Within HSE06, CrNbN₂ (Fd3̄m, no. 227) is found to have a maximum spin magnetic moment on a single atom of 2.367 μ_B. PbCaTa2O6 (P4/mmm) (at 8 GPa) was studied in RPBE, where its density of states within about 0.2 eV of the Fermi energy equals 0.362 states/eV per atom. Within r2SCAN, ordered Hg₀.₅Zn₀.₅Se (P3m1, no. 156) (ε_biax = -1% in the (0001) plane) is found to have an a of 4.128 Å, a unit-cell parameter c of 34.90 Å, a mass per unit volume of 6.834 g/cm^3, an average nearest-neighbour interatomic distance of 2.524 Å, a d_min(Se–first shell) of 2.437 Å and a largest Se–ligand distance in the first coordination shell of 2.646 Å. L10 PdAu was studied in EAM (force field), where its atomic volume equals 15.8 A^3/atom.